Computed values

With LAK on r2SCAN geometries, we obtain for a Ga atom (bonded to 4 O; 3.62 Å from the defect) at an O vacancy holding one H (charge +1; as H on metal; the missing O was bonded to 4 Ga; nearest metals Ga at 1.9 Å, Ga at 2.2 Å, Ga at 2.3 Å, Ga at 2.5 Å and Ga at 3.3 Å) in amorphous indium gallium oxide with an atomic In:Ga ratio of 1:5 (remark: such values missed their lab check; a learned potential made the glass) a quadrupole coupling C_Q of ⁷¹Ga of 18.3 MHz. With HSE06 on r2SCAN geometries, we obtain for a Ga atom (bonded to 4 O at 1.81 to 1.89 Å) (the 2nd highest in coupling of 4 such) in amorphous phase of In-Ga-Zn-O with 1:4:1 cation stoichiometry (quenched structure 3, no defects) (remark: such values missed their lab check; a learned potential made the glass) a quadrupole coupling C_Q of ⁷¹Ga of 22.2 MHz. With LAK on r2SCAN geometries, we obtain for a Ga atom (bonded to 4 O; to 5 O without the defect; 2.17 Å from the defect) at an O vacancy (charge +2; the missing O was bonded to 1 In and 2 Ga; nearest metals Ga at 2.2 Å, In at 2.2 Å, Ga at 2.8 Å, Zn at 3.0 Å and In at 3.1 Å) in amorphous In-Ga-Zn oxide (In:Ga:Zn = 2:3:1) (remark: such values missed their lab check; a learned potential made the glass) a quadrupole coupling C_Q of ⁷¹Ga of 24.1 MHz. With r2SCAN meta-GGA, we obtain for a Ga atom (bonded to 4 O; 3.83 Å from the defect) at an O vacancy holding two H (charge +2; as one H on metal and a hydroxyl; the missing O was bonded to 1 Ga and 2 Zn; nearest metals Ga at 1.7 Å, Zn at 2.1 Å, Zn at 2.1 Å, Zn at 2.9 Å and Zn at 3.8 Å) in amorphous gallium zinc oxide with an atomic Ga:Zn ratio of 1:1 (remark: such values missed their lab check; a learned potential made the glass) a quadrupole coupling C_Q of ⁷¹Ga of -13.8 MHz and a field-gradient asymmetry η of 0.53. With LAK on r2SCAN geometries, we obtain for a Ga atom (bonded to 4 O; 3.15 Å from the defect) at an O vacancy holding one H (charge +1; as H on metal; the missing O was bonded to 2 Ga and 1 Zn; nearest metals Ga at 1.7 Å, Zn at 3.0 Å, Ga at 3.0 Å, Ga at 3.2 Å and Ga at 3.5 Å) in amorphous gallium zinc oxide with an atomic Ga:Zn ratio of 2:1 (remark: such values missed their lab check; a learned potential made the glass; includes a lasting rearrangement of the glass) a quadrupole coupling C_Q of ⁷¹Ga of 15.7 MHz. Calculations on a Ga atom (bonded to 4 O; 3.91 Å from the defect) at an O vacancy holding one H (charge -1; as H on metal; the missing O was bonded to 3 Ga and 1 Zn; nearest metals Ga at 1.6 Å, Ga at 1.7 Å, Ga at 2.3 Å, Zn at 2.6 Å and Ga at 3.4 Å) in amorphous gallium zinc oxide with an atomic Ga:Zn ratio of 5:1 with HSE06 on r2SCAN geometries (remark: such values missed their lab check; a learned potential made the glass; metals trap two of the electrons) yield a quadrupole coupling C_Q of ⁷¹Ga of -20.3 MHz. Calculations on a Ga atom (bonded to 4 O; 2.91 Å from the defect) at an O vacancy holding one H (charge -1; as H on metal; the missing O was bonded to 3 Ga; nearest metals Ga at 1.9 Å, Ga at 2.2 Å, Ga at 2.5 Å, Ga at 2.5 Å and Ga at 2.9 Å) in amorphous indium gallium oxide with an atomic In:Ga ratio of 1:2 with HSE06 on r2SCAN geometries (remark: such values missed their lab check; a learned potential made the glass; metals trap two of the electrons, and in HSE06 such forms are almost never as stable as charge +1; includes a lasting rearrangement of the glass) yield a quadrupole coupling C_Q of ⁷¹Ga of -20.4 MHz. Calculations on a Ga atom (bonded to 4 O; 3.21 Å from the defect) at an O vacancy with one H 2.1 Å away (charge -1; as H on metal; the missing O was bonded to 3 Ga; the metals nearest to the vacant site are Ga at 1.4 Å, Ga at 1.6 Å, Ga at 2.2 Å, Ga at 3.2 Å and Ga at 3.6 Å) in amorphous Ga2O3 with HSE06 on r2SCAN geometries (remark: such values missed their lab check; a learned potential made the glass; metals trap two of the electrons) yield a quadrupole coupling C_Q of ⁷¹Ga of 11.7 MHz.